r2SCAN meta-GGA run on MgPd14Pt (space group P4/mmm) finished: principal component of the electric field gradient at the magnesium site = -0.24 ×10²¹ V/m², EFG asymmetry parameter η at the Mg site = 0.00, size of the Mg NMR quadrupolar coupling CQ = 1.14 MHz, highest ν_NQR(Mg) = 0.342 MHz
HSE06 hybrid DFT run on NpNa5O6 (space group C2/m) finished: computed band gap = 3.25 eV
r2SCAN meta-GGA run on RuCo (space group Pmma) finished: bulk modulus B0 = 249 GPa
r2SCAN meta-GGA run on Ni2LaSi2N (space group I4/mmm) finished: average volume of lanthanum atoms by Bader partitioning = 20.0 Å³, average volume of nickel atoms by Bader partitioning = 14.4 Å³, average volume of silicon atoms by Bader partitioning = 11.6 Å³, average volume of nitrogen atoms by Bader partitioning = 14.3 Å³
r2SCAN meta-GGA run on Ni3Sc2B6 (space group Cmmm) finished: ε″ (interband, 0.5 eV) = 51, ε″ (interband, 0.75 eV) = 39, ε″ (interband, 1 eV) = 34, ε″ (interband, 1.25 eV) = 35, ε″ (interband, 1.5 eV) = 30, ε″ (interband, 2 eV) = 18
r2SCAN meta-GGA run on AlZn2Mg3Y3 (space group P-62m) finished: plasma frequency = 3.04 eV, Fermi velocity vF (rms) = 3.48 ×10⁵ m/s, electrical resistivity times electron MFP = 19.9 ×10⁻¹⁶ Ω m², lowest free-carrier plasma energy = 2.68 eV, maximum Drude plasma frequency = 3.65 eV, resistivity scaling figure of merit ρλ for the best axis = 13.2 ×10⁻¹⁶ Ω m²
r2SCAN meta-GGA run on Sr2ZnAl3 (space group Pmm2) finished: V/N = 26.3 Å^3/atom
r2SCAN+rVV10 run on Bi2TeSeBr2 (space group P3m1) finished: mh (∥ ab) = 1.1 mₑ, hole effective mass along the c axis = 1.7 mₑ
r2SCAN meta-GGA run on TiTaW14 (space group Cmmm) finished: lightness in the CIE L*a*b* color space = 79, a* value = 2, CIE b* = 3, C* (CIELAB color) = 3
r2SCAN meta-GGA run on Ti8MoSi2 (space group C2/m) finished: ρλ figure of merit along the worst transport axis = 27.1 ×10⁻¹⁶ Ω m²
r2SCAN meta-GGA run on Cu2NiY (space group R3m) finished: Bader partial charge averaged over Y sites = 1.69 e, Bader partial charge averaged over Ni sites = -0.73 e, Bader partial charge averaged over Cu sites = -0.48 e
r2SCAN meta-GGA run on La3ONS2 (space group C2/m) finished: Pugh's ratio B/G = 1.88, longitudinal wave velocity = 4.73 km/s, vt = 2.64 km/s, average speed of sound = 2.94 km/s, θD = 307 K, minimum lattice contribution to the thermal conductivity = 0.69 W/(m·K)
r2SCAN meta-GGA run on Ga4Ni5Nb (space group P4/mmm) finished: V/N = 12.3 Å^3/atom
r2SCAN meta-GGA run on Mg2YSi2 (space group P4/mmm) finished: average volume of yttrium atoms by Bader partitioning = 17.4 Å³, average volume of magnesium atoms by Bader partitioning = 7.5 Å³, average volume of silicon atoms by Bader partitioning = 34.2 Å³
r2SCAN meta-GGA run on Ca2SiN2 (space group Cmce) finished: elastic tensor component C44 = 58.2 GPa, elastic tensor component C55 = 22.7 GPa, elastic tensor component C66 = 70.0 GPa
r2SCAN meta-GGA run on Al8AgSc2 (space group P4/mmm) finished: absorption cross section per particle volume (C_abs/V) for a small sphere immersed in water, 400 to 700 nm = 9.5 μm²/μm³, absorption cross section per particle volume (C_abs/V) for a small sphere immersed in water, 700 to 1350 nm = 5.2 μm²/μm³